First-principles data

According to ωB97X-D3(BJ), the gas-phase oxidative addition IrCp + CH3CH2I → Ir(C2H5)CpI has a Hirshfeld atomic charge q(Ir) in the product of 0.14 e.
At the ωB97X-D3(BJ) level, the gas-phase oxidative addition IrCp + NH3 → IrH(NH2)Cp shows a Hirshfeld atomic charge q(Ir) in the product of 0.10 e.
At the ωB97X-D3(BJ) level, the gas-phase reaction Ir(hfac)(CO)₂ + HCl → IrH(hfac)Cl(CO)₂ (hfac: hexafluoroacetylacetonate) shows a Hirshfeld atomic charge q(Ir) in the product of 0.25 e.